Calculated properties

Within r2SCAN with spin–orbit coupling, 1T-ZrS2 (P-3m1) (remark: The undoped crystal's own electrons and holes change the coefficient by 10 μV/K or more up to 10¹⁸ per cm³ at 900 K, and the second set's often at heavier doping and lower temperature too. Those values hang on the gap, and on giving electrons and holes the same relaxation time. r2SCAN usually makes a gap too narrow. HSE06 gives these bands a gap of 1.66 eV) is found to have a undoped conductivity over relaxation time (a, 600 K) of 0.00018 ×10¹⁸ per Ω m s, a undoped conductivity over relaxation time (a, 900 K) of 0.015 ×10¹⁸ per Ω m s, a undoped conductivity over relaxation time (c, 600 K) of 0.00024 ×10¹⁸ per Ω m s and a undoped conductivity over relaxation time (c, 900 K) of 0.016 ×10¹⁸ per Ω m s. Within r²SCAN, CoCuCa2N2 (Pmmm, #47) (600 K) is found to have a lattice thermal conductivity of 8.5 W/(m K), an isotopically pure lattice thermal conductivity of 8.5 W/(m K), a lattice thermal conductivity in 100 nm grains of 7.2 W/(m K), a lattice thermal diffusivity of 3.2 mm²/s, an isochoric heat capacity of 2.61 MJ/(m³ K) and a heat capacity weighted anharmonic linewidth percent of frequency of 3.0. Electrons in SnCu4P10 (R3m, #160) was studied in r2SCAN with spin–orbit coupling (remark: The undoped crystal's own electrons and holes change the coefficient by 10 μV/K or more up to 10¹⁹ per cm³ at 900 K, and the second set's often at heavier doping and lower temperature too. Those values hang on the gap, and on giving electrons and holes the same relaxation time. r2SCAN usually makes a gap too narrow. HSE06 gives these bands a gap of 1.04 eV), where its highest power factor over relaxation time (with a coefficient of at least 100 microvolt per K, 300 K) equals 7.7 ×10¹⁰ W/(m K² s) and its highest power factor over relaxation time (with a coefficient of at least 100 microvolt per K, 600 K) equals 36 ×10¹⁰ W/(m K² s). Within r²SCAN, Sc2SrBa2O6 (I4/mmm, #139) is found to have a mean on site force constant (Ba) of 102 N/m, a mean on site force constant (Sr) of 121 N/m, a mean on site force constant (Sc) of 300 N/m and a mean on site force constant (O) of 136 N/m. Within HSE06, Sc2Se3 (R-3) is found to have an electronic permittivity of 7.46, a refractive index of 2.73, a birefringence of 0.102, a reflectance below the gap of 0.215 and an electronic polarisability of 20.1 Å³ per formula unit. RhInBa3O6 (R-3c, #167) was studied in r²SCAN, where its rms displacement along one axis at 0 K (Ba) equals 0.035 Å, its rms displacement along one axis at 0 K (In) equals 0.033 Å, its rms displacement along one axis at 0 K (Rh) equals 0.030 Å and its rms displacement along one axis at 0 K (O) equals 0.058 Å. Within r2SCAN+rVV10, Sn3S4 (R-3m, #166) (remark: has imaginary modes; without LO-TO splitting) is found to have a highest zone-center phonon of 286 cm⁻¹. TlRbF4 (Pbcm, #57) was studied in r²SCAN, where its powder d equals 0.00 pm/V and its largest d with pump and harmonic polarised alike equals 0.00 pm/V. Within r2SCAN with spin–orbit coupling, holes in Ba2H3Br (P-3m1) is found to have a Seebeck coefficient at 900 K (doping 1e+18 per cm³) of 595 μV/K, a Seebeck coefficient at 900 K (doping 1e+19 per cm³) of 396 μV/K, a Seebeck coefficient at 900 K (doping 1e+20 per cm³) of 200 μV/K and a Seebeck coefficient at 900 K (doping 1e+21 per cm³) of 40 μV/K. CuCr2Te4 (Fd-3m) was studied in r2SCAN+rVV10, where its formation energy equals -0.39 eV per atom. Mg2AsPO7 (Cm, #8) was studied in r²SCAN, where its largest electrons' part of the Pockels coefficient equals 0.22 pm/V. Within r²SCAN, Ag2HgSiSeS3 (Cm) (remark: signs depend on the cell's orientation) is found to have a piezoelectric strain coefficient (d31) of 1.9 pC/N, a piezoelectric strain coefficient (d32) of -1.0 pC/N, a piezoelectric strain coefficient (d33) of -0.1 pC/N and a piezoelectric strain coefficient (d35) of 1.5 pC/N. Within r²SCAN, HZO (P2_1/c, #14) (300 K) is found to have a frequency below which heat is carried in 100 nm grains (50%) of 112 cm-1 and a frequency below which heat is carried in 100 nm grains (90%) of 285 cm-1. Within r²SCAN, VAgOF4 (P2_1/c, #14) is found to have a highest polar longitudinal frequency of 1010 cm-1. In4Pt4Dy (P6_3/mmc, #194) was studied in r²SCAN, where its highest phonon energy equals 23 meV. Within r2SCAN+U and HSE06, iron(III) metaphosphate (Cc, #9) is found to have a largest longitudinal e of 0.05 C/m², a largest longitudinal d of 0.5 pC/N, a largest shear d of 0.7 pC/N, a size of hydrostatic d of 0.4 pC/N, a largest longitudinal g of 8.0 mV m/N and a largest thickness coupling k2 of 0.0 %. Within r²SCAN, Sr2BaO3 (P-3m1, #164) (300 K) is found to have a lattice thermal conductivity within one 100 nm grain (a) of 3.2 W/(m K), a lattice thermal conductivity within one 100 nm grain (b) of 3.2 W/(m K) and a lattice thermal conductivity within one 100 nm grain (c) of 2.6 W/(m K). Holes in Ca2NBr (R-3m) was studied in HSE06 with spin–orbit coupling (remark: The holes are so heavy that they may hop rather than move in bands, which the calculation assumes), where its highest power factor over relaxation time (300 K) equals 36 ×10¹⁰ W/(m K² s), its highest power factor over relaxation time (600 K) equals 34 ×10¹⁰ W/(m K² s) and its highest power factor over relaxation time (900 K) equals 35 ×10¹⁰ W/(m K² s). Within r2SCAN with spin–orbit coupling, Ag3K3As2 (R-3m, #166) is found to have a undoped Seebeck coefficient with scattering by density of states (600 K) of -931 μV/K and a undoped Seebeck coefficient with scattering by density of states (900 K) of -663 μV/K. Within r²SCAN, La2SiO5 (P21/c) (at 300 K) is found to have a lattice thermal conductivity (a) of 2.4 W/(m K), a lattice thermal conductivity (b) of 1.9 W/(m K) and a lattice thermal conductivity (c) of 1.6 W/(m K). Within r²SCAN, La3TaO7 (P-1) is found to have an electronic permittivity of 4.42, an ionic permittivity of 30.3, a refractive index of 2.10, a birefringence of 0.034, a reflectance below the gap of 0.126 and an electronic polarisability of 21.3 Å³ per formula unit. Holes in cubic K2SiF6 (Fm-3m) was studied in HSE06 with spin–orbit coupling (remark: The holes are so heavy that they may hop rather than move in bands, which the calculation assumes), where its highest power factor over relaxation time (300 K) equals 18 ×10¹⁰ W/(m K² s), its highest power factor over relaxation time (600 K) equals 16 ×10¹⁰ W/(m K² s) and its highest power factor over relaxation time (900 K) equals 13 ×10¹⁰ W/(m K² s). Within r²SCAN, gallium nitride (P4_2/mnm, #136) is found to have an electronic permittivity of 5.26, an ionic permittivity of 4.32, a refractive index of 2.29, a birefringence of 0.003, a reflectance below the gap of 0.154 and an electronic polarisability of 3.33 Å³ per formula unit. When GaN (P63mc) is measured, the electronic permittivity is 5.5. When GaN (hexagonal, P63mc) is measured, the refractive index is 2.33 (at 1240 nm, at 1 eV). Within HSE06 with spin–orbit coupling, In4RhCa (Pmma, #51) is found to have a undoped conductivity over relaxation time (a, 300 K) of 190 ×10¹⁸ per Ω m s, a undoped conductivity over relaxation time (a, 600 K) of 190 ×10¹⁸ per Ω m s, a undoped conductivity over relaxation time (a, 900 K) of 200 ×10¹⁸ per Ω m s, a undoped conductivity over relaxation time (b, 300 K) of 470 ×10¹⁸ per Ω m s, a undoped conductivity over relaxation time (b, 600 K) of 460 ×10¹⁸ per Ω m s and a undoped conductivity over relaxation time (b, 900 K) of 460 ×10¹⁸ per Ω m s. CaMn(SeO4)2 (I-4m2) was studied in r2SCAN+U, where its isochoric specific heat at 298 K equals 0.583 J/(g K). Within r2SCAN+U and HSE06, MnGaTaO6 (P42nm) (remark: signs depend on the cell's orientation) is found to have a piezoelectric stress coefficient (e15) of -0.40 C/m², a piezoelectric stress coefficient (e31) of -0.34 C/m² and a piezoelectric stress coefficient (e33) of 0.13 C/m². Within r2SCAN with spin–orbit coupling, holes in wollastonite (calcium metasilicate) (P-1, #2) (remark: The holes are so heavy that they may hop rather than move in bands, which the calculation assumes) is found to have a Seebeck coefficient at 900 K (doping 1e+18 per cm³) of 838 μV/K, a Seebeck coefficient at 900 K (doping 1e+19 per cm³) of 640 μV/K, a Seebeck coefficient at 900 K (doping 1e+20 per cm³) of 441 μV/K and a Seebeck coefficient at 900 K (doping 1e+21 per cm³) of 245 μV/K. Within r²SCAN, Ga3SiCN3 (Pm, #6) (300 K) is found to have a lattice thermal conductivity (a) of 120 W/(m K), a lattice thermal conductivity (b) of 150 W/(m K) and a lattice thermal conductivity (c) of 120 W/(m K). Sr2CaTeO6 (P21/c) (at 300 K) was studied in r²SCAN, where its frequency below which heat is carried in 100 nm grains (50%) equals 63 cm-1 and its frequency below which heat is carried in 100 nm grains (90%) equals 175 cm-1. Within HSE06, barium hexafluorotitanate (R-3m, #166) is found to have an electronic permittivity of 2.42, a refractive index of 1.56, a birefringence of 0.038, a reflectance below the gap of 0.047 and an electronic polarisability of 8.80 Å³ per formula unit. ZrScCuS4 (Imma, #74) was studied in r²SCAN, where its rms displacement at 298 K (Zr, a) equals 0.082 Å, its rms displacement at 298 K (Zr, b) equals 0.094 Å, its rms displacement at 298 K (Zr, c) equals 0.087 Å, its rms displacement at 298 K (S, a) equals 0.085 Å, its rms displacement at 298 K (S, b) equals 0.085 Å and its rms displacement at 298 K (S, c) equals 0.087 Å. Holes in VCuK2Se4 (Fddd, #70) was studied in HSE06 with spin–orbit coupling, where its highest power factor over relaxation time (300 K) equals 11 ×10¹⁰ W/(m K² s), its highest power factor over relaxation time (600 K) equals 26 ×10¹⁰ W/(m K² s) and its highest power factor over relaxation time (900 K) equals 39 ×10¹⁰ W/(m K² s).